DFT results

DFT-PBEsol run on LuAgS2 in I4_1/amd, No. 141, ε_biax = -0.8% in the (100) plane finished: volume = 19.9 Å3/atom